Crystal  Symmetry  Functional  Enthalpy of formation [eV/atom]  experiment
SiTe₂ (silicon ditelluride)  I4̄2d  hybrid DFT (HSE06)  -0.11  -
Bi₂PbTe₂Se₂  Pnma  HSE06+D3  -0.35  -
Ga₁₀Pt₃Ru₃  P4̄n2  DFT (r2SCAN)  -0.52  -
NbOCl₂ (niobium oxydichloride)  C2  r2SCAN+rVV10  -2.13  formation enthalpy -774 kJ/mol (298 K)